{"formula": "tetragonal Hf2Nb2Ru", "sg": "I4/mmm, tetragonal", "xc": "r2SCAN", "remark": "metallic, and in good metals electrons carry most of the heat", "B/G": 2.59, "longitudinal wave velocity [km s⁻¹]": 4.59, "v_t [km s⁻¹]": 2.32, "mean sound velocity v_m [km s⁻¹]": 2.60, "Debye characteristic temperature [K]": 294, "minimum lattice contribution to the thermal conductivity [W/(m·K)]": 0.74}